Task: estimate the DFT (r2SCAN) result for Ru2Rh2Co5Pt (C2/m) (remark: doubtful: it includes the strain energy of another functional's geometry).
Answer: E_form 0.1 eV per atom